First-principles data

Compound, Symmetry, System, Method, Remark, Result
Si2GeP4, P2_1/m, -, r2SCAN meta-GGA, -, minimum first-shell distance around Ge 2.311 Å; d_max from Ge to its first coordination shell 2.342 Å
Pd2GeSi, P21/m, -, GGA-PBEsol, -, minimum first-shell distance around Ge 2.500 Å; d_max from Ge to its first coordination shell 2.860 Å
Ge3Si2C7, Cm, -, GGA-PBE, -, minimum first-shell distance around Ge 1.929 Å; d_max from Ge to its first coordination shell 2.667 Å
ordered RuGe0.5Si0.5, P2_1, -, GGA-PBE, -, minimum first-shell distance around Ge 2.451 Å; d_max from Ge to its first coordination shell 3.033 Å
GeSi2O6, C222, at 6 GPa, GGA-PBE, doubtful, minimum first-shell distance around Ge 1.728 Å; d_max from Ge to its first coordination shell 1.728 Å
Ge4SSe3, Pm, -, rev-vdW-DF2, -, minimum first-shell distance around Ge 2.433 Å; d_max from Ge to its first coordination shell 2.600 Å
ordered Sn1.5Ge1.5N4, Pm, -, GGA-PBEsol, -, minimum first-shell distance around Ge 1.829 Å; d_max from Ge to its first coordination shell 1.907 Å
Sn2Si6C7Ge, P3m1, (0001)-plane biaxial strain: +0.8%, GGA-PBE, doubtful, minimum first-shell distance around Ge 2.304 Å